Simulation summary

| Crystal | Symmetry | Method | Volume [Å³/atom] |
|---|---|---|---|
| MnIn intermetallic | P4/mmm, #123 | PBEsol | 16.3 |